First-principles data

triclinic CuC4NH3I (No. 2)
functional: r2SCAN+rVV10
density of states effective mass of holes: 3.2 m0
effective density of states for holes at room temperature: 1.4e+20 cm^-3
energy offset between the first and second valence bands: 0.15 eV

orthorhombic CaMg2Se3 (No. 71)
functional: HSE06 hybrid DFT
calculated band gap Eg: 3.12 eV

orthorhombic ordered IrSn0.5Ge0.5 (No. 59)
functional: r2SCAN meta-GGA
minimum iridium–germanium bond distance d_min: 2.48 angstrom
minimum iridium–tin bond distance d_min: 2.75 angstrom

cubic MgZn4Ge (No. 216)
functional: r2SCAN meta-GGA
shear modulus: 11.5 GPa
Young's modulus of elasticity: 32.7 GPa
Poisson's coefficient ν: 0.43
crystallographic density Dx: 6.09 g/cm3
bulk modulus: 75.1 GPa
Ranganathan–Ostoja-Starzewski anisotropy index: 0.33

Ti4Ta2Nb (P-1)
functional: r2SCAN meta-GGA
free-carrier plasma frequency: 3.05 eV
Fermi velocity vF (rms): 2.12 ×10⁵ m/s
ρ0λ product: 12.3 ×10⁻¹⁶ Ω m²
lowest plasma frequency ωp: 2.83 eV
Drude plasma energy (maximum over directions): 3.24 eV
ρλ along the most favorable axis: 10.8 ×10⁻¹⁶ Ω m²

tetragonal La3AgIn2 (No. 123)
functional: r2SCAN meta-GGA
σ_abs/V for a small spherical nanoparticle in water at λ = 400–700 nm: 20 μm²/μm³
σ_abs/V for a small spherical nanoparticle in water at λ = 700–1350 nm: 4.9 μm²/μm³

monoclinic Ba6PtS5 (No. 12)
functional: r2SCAN+rVV10
calculated volume deformation potential of the minimum direct band gap: 0.80 eV
bulk modulus: 45.9 GPa

AgAu2Al2 (P-1)
functional: r2SCAN meta-GGA
principal EFG component Vzz at the Ag site: 4.84 ×10²¹ V/m²
ηQ(Ag): 0.56

SrCa4La (P4/mmm)
functional: r2SCAN meta-GGA
cell volume per atom: 44.7 Å³ per atom

Zr(O2)(SO4) (Pnma)
functional: r2SCAN shifted to the HSE06 gap
photon energy at which the direct absorption coefficient reaches 1 μm⁻¹: 5.10 eV
calculated onset–gap separation (E_onset − E_gap): 0.93 eV
photon energy at which the direct absorption coefficient reaches 10 μm⁻¹: 6.01 eV
α_direct at λ = 589 nm: 0.00 per μm
ideal solar cell efficiency η (thickness L = 0.5 μm, direct absorption): 0.0 %

monoclinic Rh4Pt3Zn (No. 12)
functional: r2SCAN meta-GGA
unscreened intraband plasma energy: 3.82 eV
smallest eigenvalue of the unscreened plasma frequency tensor: 3.60 eV
plasmonic quality factor −ε1/ε2 at 633 nm: 1.0
solar absorptance of an opaque sample: 22 %
luminous transmittance of a 10 nm thick film: 15 %
hyperbolic bandwidth: 0.00 eV

monoclinic Cs3CrF6 (No. 12)
functional: r2SCAN+U
heat of formation: -3.10 eV/atom